Simulation summary

With r²SCAN+rVV10, we obtain for a BiAlSeCl4(110) slab (space group I-4) a γ_surf of 0.2 J/m2.
With r²SCAN, we obtain for a Ti6Sn2O(110) slab (space group I4/mmm) a γ_surf of 1.6 J/m2.
With r²SCAN, we obtain for a Sr2AuN(011) slab (space group Cmcm) a γ_surf of 0.6 J/m2.
Calculations on the (110) surface of BaSrInSbO6 (space group F-43m) with r²SCAN yield a γ_surf of 1.5 J/m2.
Calculations on a SrAl2O4(11-22) slab (space group P63) with r²SCAN (remark: perhaps lowered by a distortion) yield a γ_surf of 1.5 J/m2.
Calculations on the (310) surface of Gd2ZrO5 (space group C2/c) with r²SCAN yield a γ_surf of 1.0 J/m2.
Calculations on a TlTeSe2(011) slab (space group P-1) with r²SCAN+rVV10 yield a γ_surf of 0.2 J/m2.
Calculations on a Ba3LaO4(001) slab (space group C2/m) with r²SCAN+rVV10 yield a γ_surf of 0.6 J/m2.
Calculations on an Ag2CdSnTe4(121) slab (space group I-4) with r²SCAN yield a γ_surf of 0.3 J/m2.
With r²SCAN, we obtain for the (100) surface of SrCa3O4 (space group Cmmm) a γ_surf of 0.7 J/m2.
With r²SCAN, we obtain for the (210) surface of Ba2YPaO6 (space group Fm-3m) a γ_surf of 1.1 J/m2.
With r²SCAN, we obtain for a Na3Ga3Te2O12 garnet(110) slab (remark: may be polar) a γ_surf of 1.6 J/m2.
With r²SCAN+rVV10, we obtain for a beta-SeO2(100) slab (remark: may be polar) a γ_surf of 1.5 J/m2.
Calculations on a TiGeTe6(20-1) slab (space group C2/m) with r²SCAN+rVV10 yield a γ_surf of 0.2 J/m2.
With r²SCAN+rVV10, we obtain for the (130) surface of Ba3Sn2P4 (space group P21/c) a γ_surf of 0.7 J/m2.
With r²SCAN, we obtain for a ScAgAl2(221) slab (space group P4/mmm) a γ_surf of 1.3 J/m2.
With r²SCAN, we obtain for a Cs2SiB4O9(10-1) slab (space group C2) a γ_surf of 0.7 J/m2.
Calculations on the (100) surface of orthorhombic ZnGeN2 (space group Pna21) with r²SCAN yield a γ_surf of 1.8 J/m2.
Calculations on a LiTi3O6(110) slab (space group C2/m) with r²SCAN yield a γ_surf of 0.9 J/m2.
With r²SCAN, we obtain for a LaAg4Ga2(010) slab (space group Cmmm) a γ_surf of 1.0 J/m2.
With r²SCAN, we obtain for the (11-21) surface of ZrFe3Si2 (space group P6/mmm) a γ_surf of 2.2 J/m2.
Calculations on the (110) surface of Pa2Os (space group I4/mcm) with r²SCAN+rVV10 yield a γ_surf of 2.0 J/m2.
With r²SCAN, we obtain for an YCo2Ge2(001) slab (space group I4/mmm) a γ_surf of 1.4 J/m2.
With r²SCAN, we obtain for a Na2Au2Sn(110) slab (space group C2/c) a γ_surf of 0.5 J/m2.